First-principles data

| Crystal | System | Method | Remark | Mean partial charge from Bader analysis on the silicon attached to it before momentum transfer [e] |
|---|---|---|---|---|
| Si(100)-(2×1), with one H on each dimer atom, then modified (H replaced by Br: 3.4 per nm²) | recoil ejection of Br from the surface, kick along the outward normal to the Br atom, which has 1 Br-Si bond to the surface and is outermost, 1.18 nm² cell at 0 K | DFT-r2SCAN | Bader's method divides the host's own bonds unreliably | 0.52 |